crystal  symmetry  functional  RPA–DFT formation energy discrepancy [eV/atom]
WN (tungsten mononitride)  Pm-3m, no. 221  derived from our DFT code (r2SCAN) and from the RPA on formation and cohesion (on r2SCAN's orbitals)  0.13
Ti4CO4  C2/m, no. 12  derived from our DFT code (r2SCAN) and from the RPA on formation and cohesion (on r2SCAN's orbitals)  0.10
Sc2NiPt  Fm-3m  derived from VASP (r2SCAN) and from the RPA on formation and cohesion (on r2SCAN's orbitals)  0.03
CrTaO4F3  Cc, no. 9  derived from our DFT code (r2SCAN) and from the RPA on formation and cohesion (on r2SCAN's orbitals)  0.19
TiW4SiB2  I4/mcm, no. 140  derived from our DFT code (r2SCAN) and from the RPA on formation and cohesion (on r2SCAN's orbitals)  0.04
ZnAl2Se4 (zinc aluminum selenide)  Fd-3m, no. 227  derived from our DFT code (r2SCAN) and from the RPA on formation and cohesion (on r2SCAN's orbitals)  0.09
Ti3W5Ir2  P4/mmm, no. 123  derived from our DFT code (r2SCAN) and from the RPA on formation and cohesion (on r2SCAN's orbitals)  0.05
Cu2Au5Al  Pbam, no. 55  derived from our DFT code (r2SCAN) and from the RPA on formation and cohesion (on r2SCAN's orbitals)  0.01
Ir(NO2)3  R-3, no. 148  derived from VASP (r2SCAN) and from the RPA on formation and cohesion (on r2SCAN's orbitals)  0.14
GaAlO3  Pna21, no. 33  derived from our DFT code (r2SCAN) and from the RPA on formation and cohesion (on r2SCAN's orbitals)  0.08
IrB (iridium monoboride)  I41md, no. 109  derived from our DFT code (r2SCAN) and from the RPA on formation and cohesion (on r2SCAN's orbitals)  0.05
MgPt3O6  Cmmm, no. 65  derived from VASP (r2SCAN) and from the RPA on formation and cohesion (on r2SCAN's orbitals)  0.08
ZnAl2O4 spinel  Fd-3m  derived from our DFT code (r2SCAN) and from the RPA on formation and cohesion (on r2SCAN's orbitals)  0.10
Ti5Fe3C  P4/mmm  derived from our DFT code (PBEsol) and from the RPA on formation and cohesion (on r2SCAN's orbitals)  0.06
LaYC2  Pmn21, no. 31  derived from our DFT code (PBEsol) and from the RPA on formation and cohesion (on r2SCAN's orbitals)  0.06
CaSiN2  I-42d  derived from VASP (r2SCAN) and from the RPA on formation and cohesion (on r2SCAN's orbitals)  0.10
CaIn2  P63/mmc, no. 194  derived from our DFT code (r2SCAN) and from the RPA on formation and cohesion (on r2SCAN's orbitals)  0.15
Ti2W3Ni  P4/mmm, no. 123  derived from VASP (BEEF-vdW) and from the RPA on formation and cohesion (on r2SCAN's orbitals)  0.05
HfIrSi  Pnma  derived from VASP (r2SCAN) and from the RPA on formation and cohesion (on r2SCAN's orbitals)  0.12
NbP (niobium monophosphide)  I41md, no. 109  derived from our DFT code (r2SCAN) and from the RPA on formation and cohesion (on r2SCAN's orbitals)  0.03
ZrIn2  I41/amd, no. 141  derived from our DFT code (r2SCAN) and from the RPA on formation and cohesion (on r2SCAN's orbitals)  0.03
NiSc2F10  C2/m, no. 12  derived from VASP (r2SCAN) and from the RPA on formation and cohesion (on r2SCAN's orbitals)  0.19
SrIrAs  I41md, no. 109  derived from our DFT code (r2SCAN) and from the RPA on formation and cohesion (on r2SCAN's orbitals)  0.08